Simulation summary

rev-vdW-DF2//r2SCAN+rVV10 gives the etch step Cl2(g) → 2 Cl (each on 1 Ti) (Cl2 breaking its Cl-Cl bond) on (100)-oriented TiC with a clean surface (1.21 nm² cell) (remark: not checked against measurements) an E(product) − E(separated reactants) of -2.40 eV.
DFT (r2SCAN) predicts that N interstitial at the Σ5 (210)[001] symmetric tilt grain boundary in CsCl-type RuAl (most stable interstitial site, one solute atom per 1.19 nm²) (remark: not checked against measurements) has a segregation energy relative to an interstitial site in bulk RuAl (negative = favourable) of -0.13 eV.
LAK on r2SCAN geometries gives an O atom (bonded to 1 In, 1 Ga and 1 Zn; 2.59 Å from the defect) at interstitial H (charge -1; as a hydroxyl; nearest metals Ga at 2.4 Å, In at 2.5 Å, Zn at 2.6 Å, In at 2.6 Å and Ga at 3.5 Å) in a-InGaZnO4 model prepared by cooling at 3 K/ps (remark: such values missed their lab check; a learned potential made the glass; metals trap two of the electrons, and in HSE06 such forms are almost never as stable as charge +1; includes a lasting rearrangement of the glass) a ¹⁷O quadrupole coupling constant (C_Q) of 5.24 MHz.
DFT (PBEsol) predicts that Sr3In11 (Immm) (r2SCAN structure, axes a < b < c) has an areal ballistic conductance for transport normal to the (001) plane of 0.349 ×10¹⁵ S/m², an areal ballistic conductance for transport normal to the (100) plane of 0.384 ×10¹⁵ S/m², an areal ballistic conductance for transport normal to the (010) plane of 0.330 ×10¹⁵ S/m², an areal ballistic conductance for transport normal to the (110) plane of 0.378 ×10¹⁵ S/m², an areal ballistic conductance for transport normal to the (101) plane of 0.379 ×10¹⁵ S/m² and an areal ballistic conductance for transport normal to the (011) plane of 0.351 ×10¹⁵ S/m².
HSE06 on r2SCAN+rVV10 geometries gives Gd,Ga-codoped t-Hf0.5Zr0.5O2 (P42/nmc) with 3.12% Gd and 3.12% Ga on the cation sublattice and 1.56% of O sites vacant for charge compensation (stress-free, one quasi-random Hf15Zr15GdGaO63 cell) (remark: not checked against measurements; 4f levels left out) a highest occupied level relative to that of the polar Pca2_1 phase, aligned at the anions of -0.13 eV and a conduction-band offset relative to the polar Pca21 phase (anion-aligned) of 0.45 eV.
HSE06 at r2SCAN's lattice predicts that the oxygen self-interstitial (O_i) in α-quartz silicon(IV) oxide (P3_221) (charge -2, C1 symmetry) has a d_min(O–Si) at the defect (72-atom host supercell, 1 k-point) of 1.652 Å.
ωB97M-V//ωB97X-D3(BJ) predicts that the gas-phase DEA reaction OsI2 + e⁻ → OsI⁻ + I (remark: not checked against measurements; includes a large, rough spin-orbit shift) has a 0 K thermochemical threshold energy of 1.12 eV.
RPBE + Boltzmann transport with electron-phonon scattering gives Li2MgPb (Fm-3m) (remark: the same calculation in r2SCAN missed its lab check) a phonon contribution to the electrical resistivity at 295 K of 20.9 μΩ cm and a λ_mfp at 295 K, from ρλ/ρ_e-ph of 8.29 nm.
PBEsol ΔSCF on r2SCAN+rVV10 geometries predicts that a surface Al atom (bonded to 3 O, and to Cl of the adsorbate; 0.5 Å above the adsorbate-free surface's top heavy atom) beside reacted Si2Cl6 (split into Cl5Si2 (on Al and O) and Cl (on Al)) on clean α-Al2O3(0001) surface (coverage 0.73 per nm²) (remark: its lab check passed, but had no case like this; other products may be lower) has an Al 2p3/2 CLS relative to the substrate component of 0.18 eV.
rev-vdW-DF2 predicts that a parallel bilayer of ZrS2 on H-MoTe2 in AbA CaB stacking (sites lettered from the bottom, anions in capitals, strained to a common lattice) (remark: not checked against measurements; rough, as the gap is nearly or fully closed) has a valence-band maximum (VBM) vs. vacuum above the slab of -5.581 eV and a conduction band minimum relative to the top vacuum level of -5.618 eV.
DFT (r2SCAN) predicts that Ru impurity in the Σ5 (001) twist GB of fcc Cu (one solute atom per 0.64 nm²) (remark: only its sign was checked against measurements) has a Δ(2γ_int) per solute atom in the Rice-Wang model, solute in the as-cleaved position (negative = embrittling) of 0.67 eV and a solute-induced change in work of separation, without solute migration to a more stable surface site of 0.17 J/m^2.
r2SCAN+rVV10 gives a surface Cl atom (bonded to In of the adsorbate; 2.9 Å above the adsorbate-free surface's top heavy atom) beside reacted InMe3 (split into C2H6ClIn (with Cl from the slab, with no bond to the surface) and CH3 (on Si)) on Cl-terminated Si(111) (one Cl per top-layer Si atom) (coverage 0.87 per nm²) (remark: other products may be lower) a d(Cl–In_ads) of 2.40 Å.
rev-vdW-DF2//r2SCAN+rVV10 gives the reaction [I]* + HfCl4 → Cl* + [I]HfCl3 at a full inhibitor layer of iodoethane (bound by EtI → C2H5* + I*; 1.7 per nm²) on amorphous HfO2 with 6.7 OH per 100 Å² of surface (1.19 nm² cell) (remark: not checked against measurements; one patch of a glass that a learned potential made) a ΔE_r for non-interacting reactants going to non-interacting products of 1.21 eV.
LAK on r2SCAN geometries gives Se-doped InAs (F-43m, 6.25% of As sites substituted, 1.1×10²¹ cm⁻³) (periodic array of neutral dopants, at the undoped r2SCAN+rVV10 lattice, no spin-orbit coupling) (remark: not checked against measurements) an electron–dopant scattering potential (rms matrix element × cell volume) for states 1.03 Å⁻¹ apart and 1.19 eV from the band edge of 40 eV Å³.
DFT (r2SCAN) predicts that LaPd2Si2 (I4/mmm) (remark: not checked against measurements) has a ρλ along the a axis at constant λ of 15.4 ×10⁻¹⁶ Ω m², a c-axis ρ₀λ figure of merit in the constant-mean-free-path approximation of 8.58 ×10⁻¹⁶ Ω m² and an orientation-averaged ρ₀λ figure of merit in the constant-mean-free-path approximation of 12.2 ×10⁻¹⁶ Ω m².
binary-encounter-Bethe (BEB) theory on Hartree-Fock orbitals with an ωB97M-V threshold gives gaseous Al(CF3)Cl (name: chloro(trifluoromethyl)aluminium) (remark: not checked against measurements) a maximum total EI cross section of 9.68 Å² and a peak position of the electron-impact ionization cross section of 88 eV.
HISS gives Sn on Ga's site next to a vacancy of Ga in wurtzite GaN (P63mc) (net spin 2 μB at charge 0 and 1 μB at charge -1) (remark: this method missed its lab check) an acceptor ionization energy (0/1−) of 1.98 eV and an E_CBM - E(0/1−) of 2.08 eV.
DD-RSH-CAM predicts that cadmium replacing silicon (Cd_Si) in β-trisilicon tetranitride (P6_3/m) (remark: this charge state isn't settled) has a closest cadmium–nitrogen distance, charge state +2 of 2.07 Å, an off-center displacement of Cd (charge state +2) of 1.82 Å, a closest cadmium–nitrogen distance, charge state -1 of 2.05 Å, an off-center displacement of Cd (charge state -1) of 0.15 Å, a closest cadmium–nitrogen distance, charge state -2 of 2.06 Å and an off-center displacement of Cd (charge state -2) of 0.10 Å.
r2SCAN-D4//ωB97X-D3(BJ) predicts that gaseous SiH3(CF3) (name: (trifluoromethyl)silane) (remark: not checked against measurements) has a vertical ionization energy of 11.80 eV.
HSE06 on r2SCAN geometries gives an H atom (neighbours Ga at 1.64 Å (which has 3 O), Zn at 1.80 Å (4 O); nearest O at 2.60 and 2.60 Å) at an O vacancy holding one H (charge 0; as H on metal; the missing O was bonded to 1 In, 1 Ga and 1 Zn; nearest metals Zn at 1.9 Å, Ga at 1.9 Å, In at 2.2 Å, Ga at 3.3 Å and Ga at 3.8 Å) in amorphous InGaZnO_x (In/Ga/Zn molar ratio 3/2/1) (remark: a learned potential made the glass; this form is never the stable one in HSE06) a site-projected s spin magnetisation (PAW sphere) of 0.009 electrons.
ωB97M-V without VV10//ωB97X-D3(BJ) gives gaseous AlMe2(OtBu) (name: (tert-butoxo)dimethylaluminium) (remark: not checked against measurements) an isotropic static electronic polarizability of 15.6 Å³.
r2SCAN+rVV10 gives Ti-substituted Pca2₁ Hf0.5Zr0.5O2, 6.25% of cation sites (clamped to the polar phase's (111) plane at -1% biaxial strain, in its own lowest orientation, one quasi-random Hf15Zr15Ti2O64 cell) (remark: not checked against measurements) a shortest cell edge in the pseudocubic setting of 5.000 Å, a middle pseudocubic lattice parameter of 5.031 Å and a maximum pseudocubic lattice parameter of 5.217 Å.
DFT (r2SCAN) predicts that the gallium vacancy (V_Ga) in CuAu-I ordered In0.5Ga0.5As (In and Ga in alternate (001) planes (the real alloy is mostly random), charge -3, atom: As with 1 Ga at 2.43 Å and 2 In at 2.60 Å, 2.2 Å from the defect) has a ground-state Bader charge of As of -0.53 e and a Bader charge difference Δq of As (defective minus pristine crystal) of 0.16 e.
optB88-vdW//r2SCAN+rVV10 predicts that the reaction AcOH → OAc* + H* (by O-H scission, with further changes of bonds; AcOH = acetic acid) on clean C54-TiSi2(001) surface (1.57 nm² cell) (remark: not checked against measurements; other bonds change too; the slab has a lower form) has a ΔE, separated reactants → adsorbed products of -2.61 eV.
RPBE//rev-vdW-DF2 gives the reaction 2 Co(EtCp)2(g) + 1/2 Si2Cl6(g) → Co2Si(s) + 23/6 cyclo[C(CHCH3)CHCHCHCH](g) + 7/12 C2H4(g) + 3 HCl(g) (remark: this method missed its lab check, putting depositions too far uphill) a reaction energy without zero-point or thermal corrections of 3.73 eV, a reaction free energy ΔG(T = 200 °C, p_i = 1 bar for each gas) of -0.47 eV, a reaction free energy ΔG(T = 300 °C, p_i = 1 bar for each gas) of -1.24 eV and a reaction free energy ΔG(T = 400 °C, p_i = 1 bar for each gas) of -2.00 eV.
DFT (PBEsol) predicts that diffusion of the Al vacancy along the metastable form of the coincidence interface of Al-terminated θ-CuAl2(001) with N-terminated WC-type TaN(0001) (matched at 3:15 surface cells, rotated by 15°, TaN strained by 0.1% and -3.7%) (remark: the same calculation in r2SCAN missed its lab check; an idealized interface; the clean interface may be only metastable; a lower structure may exist) has a defect segregation energy with respect to bulk CuAl2 (negative = bound) of -1.29 eV.
DD-RSH-CAM predicts that ruthenium replacing barium (Ru_Ba) in tetragonal barium titanium oxide (P4mm) (remark: the perfect host is probably unstable at 0 K) has a closest ruthenium–oxygen distance, charge state +1 of 1.88 Å, an off-center displacement of Ru (charge state +1) of 1.03 Å, a closest ruthenium–oxygen distance, charge state 0 of 1.97 Å, an off-center displacement of Ru (charge state 0) of 1.03 Å, a closest ruthenium–oxygen distance, charge state -1 of 2.02 Å and an off-center displacement of Ru (charge state -1) of 1.59 Å.
LAK on r2SCAN geometries gives an In atom (bonded to 6 O; 2.60 Å from the defect) at an O vacancy (charge +2; the missing O was bonded to 3 In and 1 Zn; nearest metals Zn at 1.9 Å, In at 2.3 Å, In at 2.6 Å, In at 2.7 Å and In at 3.2 Å) in amorphous In-Zn oxide (In:Zn = 2:1) (remark: such values missed their lab check, which had only other elements; a learned potential made the glass) a C_Q(¹¹⁵In) of -277 MHz.
harmonic transition-state theory on r2SCAN+rVV10//rev-vdW-DF2 gives CH3C(O)O* dissociation to CH2C(O)O* + H* at the (211) surface of iridium (remark: the same calculation in rev-vdW-DF2 missed its lab check on barriers) a log10 of the forward rate coefficient in s⁻¹ at 200 °C of -0.8, a log10 of the forward rate coefficient in s⁻¹ at 300 °C of 1.4, a log10 of the forward rate coefficient in s⁻¹ at 400 °C of 3.0 and a log10(k_rev/s⁻¹) at 300 °C, per site at unit coverages of 3.2.
ωB97M-V//ωB97X-D3(BJ) predicts that the gas-phase insertion MoOCl3 + SiCl2 → MoO(SiCl3)Cl2 (remark: this method missed its lab check on transition metals' reaction enthalpies) has an enthalpy of reaction at 298 K of -169.5 kJ mol⁻¹, a reaction Gibbs free energy (T = 100 °C, p = 1 bar) of -100.5 kJ mol⁻¹, a reaction Gibbs free energy (T = 200 °C, p = 1 bar) of -81.1 kJ mol⁻¹, a reaction Gibbs free energy (T = 300 °C, p = 1 bar) of -61.7 kJ mol⁻¹ and a reaction Gibbs free energy (T = 400 °C, p = 1 bar) of -42.3 kJ mol⁻¹.
LDA + Landauer transport gives Mn at the Σ7 (21-30) symmetric tilt boundary about [0001] in hcp Ru (substituting for Ru, 1.64 solute atoms per nm²) (remark: the same calculation in r2SCAN missed its lab check on pure metals' clean boundaries; what a magnetic solute adds depends strongly on the functional; may not be converged) a spin-up resistance-area product of 1.37 fΩ m² and a RA of the spin-down channel alone of 1.34 fΩ m².
optB88-vdW//rev-vdW-DF2 predicts that CH2CHC(O)CHCHC adsorbed on Rh(211) (remark: the same calculation in rev-vdW-DF2 missed its lab check) has an energy of formation from CH4(g), H2O(g) and H2(g) of 5.17 eV.